Calculated properties

tetragonal La$_2$Zn$_7$Ga (P$\bar{4}$m2, no. 115), $\mathrm{Va_{Zn}}^{0}$ (site 5 of 5), periodic cell with 30 atoms
functional: OFR2
density of states within about 0.4 eV of the Fermi level: 0.604 states/eV per atom

hexagonal VMoN$_2$ (P$\bar{6}$m2, no. 187)
functional: r2SCAN
density of states within about 0.4 eV of the Fermi level: 0.449 states/eV per atom

monoclinic FeCo$_2$ (P2$_1$/m, no. 11)
functional: PBEsol
density of states within about 0.4 eV of the Fermi level: 1.783 states/eV per atom
spin polarisation near the Fermi level: 29.64 %
largest spin moment on one atom: 1.186 μB

Ca2IrRh3 (R-3m), neutral Rh-on-Ir antisite, 24-atom cell
functional: PBEsol
density of states within about 0.4 eV of the Fermi level: 1.056 states/eV per atom

triclinic Au$_2$Ag$_2$GaSn$_7$ (P1, no. 1), mid pair
functional: PBEsol
density of states within about 0.4 eV of the Fermi level: 0.430 states/eV per atom
interaction energy of the pair (negative for attraction): -0.032 eV

hexagonal TiPdIn (P6$_3$/mmc, no. 194), $\mathrm{N_{i}}^{0}$, periodic cell with 36 atoms
functional: r2SCAN+SOC
density of states within about 0.4 eV of the Fermi level: 0.636 states/eV per atom

cubic CrRh$_3$ (Pm$\bar{3}$m, no. 221), $\mathrm{Fe_{Cr}}$, substitution level 1/8
functional: PBEsol
density of states within about 0.4 eV of the Fermi level: 0.987 states/eV per atom
spin polarisation near the Fermi level: 29.37 %
net spin moment of the cell: 11.21 μB
largest spin moment on one atom: 2.923 μB

NbFe8Al3 (P3m1), Pb substituting for Al (next to 3 Al, 12 Fe and 1 Nb), 1 in 9
functional: r2SCAN+rVV10
density of states within about 0.4 eV of the Fermi level: 0.624 states/eV per atom
spin polarisation near the Fermi level: -14.69 %
net spin moment of the cell: 52.05 μB
largest spin moment on one atom: 2.566 μB

orthorhombic Cu$_3$SbTe$_4$ (Pmn2$_1$, no. 31)
functional: r2SCAN
density of states within about 0.4 eV of the Fermi level: 0.381 states/eV per atom

tetragonal Fe$_4$AlSi$_3$ (P4/mmm, no. 123), $\mathrm{Va_{Fe}}^{0}$, periodic cell with 32 atoms
functional: PBEsol
density of states within about 0.4 eV of the Fermi level: 0.622 states/eV per atom

trigonal NbWS$_3$Se (P3m1, no. 156), $\mathrm{Va_{Se}}^{0}$ (site 1 of 2), periodic cell with 48 atoms
functional: LDA
remark: doubtful: the cells may differ in a second way, such as a distortion that only some of them made, so their differences needn't come from the stated change
density of states within about 0.4 eV of the Fermi level: 0.415 states/eV per atom

V2MnCo9 (P4/mmm)
functional: r2SCAN
remark: doubtful
density of states within about 0.4 eV of the Fermi level: 0.824 states/eV per atom
spin polarisation near the Fermi level: -64.85 %
largest spin moment on one atom: 3.586 μB

tetragonal Ba$_2$In$_5$AlGa$_2$ (P$\bar{4}$m2, no. 115)
functional: WC
density of states within about 0.4 eV of the Fermi level: 0.313 states/eV per atom

Zr4GaPN2 (P-6m2), O substituting for N, 1 in 8
functional: HSE06
density of states within about 0.4 eV of the Fermi level: 0.268 states/eV per atom

tetragonal ZrIrRhIn (I$\bar{4}$m2, no. 119)
functional: r2SCAN
density of states within about 0.4 eV of the Fermi level: 0.282 states/eV per atom

Ni3SnSe4 (Amm2)
functional: r2SCAN
density of states within about 0.4 eV of the Fermi level: 0.858 states/eV per atom